compound, symmetry, case, method, remark, isotropic ⁶⁷Zn hyperfine coupling a [MHz], axial ⁶⁷Zn hyperfine coupling b (A∥ = a + 2b) [MHz]
ZnO, -, "vacant Zn site (VZn), charge -1, spin 1/2, about Cs symmetry, nucleus: Zn with 4 O at 1.96 to 1.98 Å, 3.56 Å from the atom with the most spin", r²SCAN on HSE06 geometries, the isotropic part lacks core polarization, -3.44, -0.35
InGaZnO4, "P2/m, monoclinic", "substitutional W on the In site adjacent to a vacant Ga site (WIn–VGa), Ga and Zn ordered in rows, charge +1, spin 1/2, on the In site with 6 O at a mean 2.19 Å, about C1 symmetry, nucleus: Zn with 4 O at 1.94 to 2.00 Å, 1.97 Å from the atom with the most spin", r²SCAN on HSE06 geometries, not fully relaxed; the isotropic part lacks core polarization, -18.9, -2.83
Si, -, "substitutional Zn dopant adjacent to interstitial Cu (Zn_Si–Cu_i), charge +1, spin 1, about C3v symmetry, nucleus: Zn with 4 Si at 2.27 to 2.56 Å and 1 Cu at 2.34 Å, part of the defect, 2.55 Å from the atom with the most spin", DD-PBE0 on HSE06 geometries, "the ground state is unsure; probably depends on the cell's size; rough, as it's sensitive to the k-mesh; the isotropic part lacks core polarization", -5.05, -2.99